crystal  symmetry  system  method  result
GeS2  #122  +1.2% uniaxial strain parallel to [110]  r2SCAN  lowest Γ-point phonon frequency excluding acoustic modes (imaginary reported as negative) 99.67 cm⁻¹
intermetallic WCu4Al3  #139  -  LDA  lowest Γ-point phonon frequency excluding acoustic modes (imaginary reported as negative) 129.4 cm⁻¹
ScAlO3  P21/m  +3% biaxial strain in the (100) plane  PBEsol  lowest Γ-point phonon frequency excluding acoustic modes (imaginary reported as negative) 124.0 cm⁻¹; mean electronic dielectric constant ε∞ 3.594; static refractive index n(0) averaged over directions 1.896
Hf2OSi  #194  under biaxial strain of +1.5% in the (0001) plane, other dimensions fixed  HSE06  lowest Γ-point phonon frequency excluding acoustic modes (imaginary reported as negative) 56.18 cm⁻¹